Compound & Case & Method & Remark & Result \\
\hline
gas-phase ion-pair formation e⁻ + NMe3 → NMe2⁺ + CH3⁻ + e⁻ & parent molecule: trimethylamine & ωB97M-V//ωB97X-D3(BJ) & not checked against measurements; a ground state's spin is unsure; the ion is taken intact, though it has a lower isomer & 0 K thermochemical limit for the reaction 12.05 eV \\
α-germanium monotelluride & boron at the germanium position & r²SCAN+rVV10 with HSE06 band edges & spin-orbit coupling matters here, and is left out; a charge may not be stable; this method missed its lab check & (-1/0) charge transition level above the VBM 0.66 eV; (-1/0) charge transition level below the CBM 0.06 eV \\
reaction Ni(dmap)* → Ni(CH3N(CH3)CH2C(CH3)O)* + H* on Al/Ni-terminated NiAl(110) & dmap: 1-dimethylamino-2-propoxide & r²SCAN+rVV10//rev-vdW-DF2 & the same calculation in rev-vdW-DF2 missed its lab check; the barrier may be too low, as DFT didn't follow the whole path & E$_{TS}$ − E$_{IS}$, with the adsorbed reactant as initial state 1.10 eV \\
a-MoO$_{3}$ surface (4.1 OH nm⁻²) representing the native oxide of molybdenum & reaction O-H* + Ru(C6H6)(chd) → O-Ru(C6H6)(chd·H)* (Ru(C6H6)(chd) = (benzene)(1,3-cyclohexadiene)ruthenium), A = 1.46 nm², P = 10 Pa & transition-state theory on HSE06-D3(BJ)//r²SCAN+rVV10 & r2SCAN+rVV10 missed its lab check on sticking probabilities; a lower path may exist; from a constrained structure, not a true saddle; its electronic state is in doubt; one patch of a glass that a learned potential made; the product can fall back, so it assumes a further step that takes 1 s; with estimated vibrations & common logarithm of the net per-site reaction rate in s⁻¹ at 150 °C, competition from other reactions ignored -4.5; common logarithm of the net per-site reaction rate in s⁻¹ at 250 °C, competition from other reactions ignored -1.5; common logarithm of the net per-site reaction rate in s⁻¹ at 350 °C, competition from other reactions ignored -2.2; common logarithm of the net per-site reaction rate in s⁻¹ at 450 °C, competition from other reactions ignored -3.9 \\